{"compound": "(100)-oriented Si₀.₅Ge₀.₅ in the 2×1 dimer reconstruction with one chemisorbed H at every dimer atom", "system": "surface Si atom (bonded to 3 Ge, and to Ti of the adsorbate; 0.1 Å above the adsorbate-free surface's top heavy atom) beside the adsorbed product of the step Si-H* + Ti(OiPr)4 → Si-Ti(OiPr)3* + iPrOH, coverage 0.82 per nm²", "method": "r2SCAN+rVV10", "remark": "one random arrangement of the alloy; the product may have lower forms", "shortest Si–Ge bond length [angstrom]": 2.40, "longest Si–Ge bond length [angstrom]": 2.46, "length of the Si-Ti bond to the adsorbed species [angstrom]": 2.60}